Computed values

Calculations on Ba2ScBiHf2O9 in Cmmm with DFT (r2SCAN) yield a volume of 14.1 Å³ per atom. Calculations on Ga3InN3Sb in Cm (+2.4% biaxial strain in the (001) plane) with DFT (r2SCAN) yield a volume of 19.1 Å³ per atom. With DFT (PBEsol), we obtain for Al4GaN2P3 in R3m (+0.8% biaxial strain in the (10-10) plane) a volume of 16.4 Å³ per atom. Calculations on L10 CoNi in P4/mmm (started as P4/mmm) with DFT (PBEsol) yield a volume of 10.4 Å³ per atom. Calculations on BaZnIn in P63/mmc with DFT (r2SCAN) yield a volume of 30.9 Å³ per atom. With PET-OMAD-S+D3(BJ) (machine-learned potential), we obtain for SnBr2I2 in C2/c (at 0.5 GPa) a volume of 34.1 Å³ per atom. With DFT (r2SCAN), we obtain for TaRb2FrTe4 in P-42c (P222 order with 33% unlike pairs) a volume of 46.4 Å³ per atom. With PBEsol+SOC, we obtain for Ga7Ti in Fm-3m (-0.5% biaxial strain in the (001) plane) a volume of 16.3 Å³ per atom. With DFT (PBEsol), we obtain for Pt4Ni3 in R3 (spins ferromagnetic) a volume of 13.2 Å³ per atom. With DFT (r2SCAN), we obtain for Ba2ZnSeO6 in Fm-3m a volume of 12.7 Å³ per atom. Calculations on Zn3Hg3Se4Te2 in Cm (-0.8% biaxial strain in the (100) plane) with Stillinger-Weber (force field) yield a volume of 27.0 Å³ per atom. With GFN1-xTB (tight binding), we obtain for W3NbS3Se5 in P3m1 a volume of 17.8 Å³ per atom.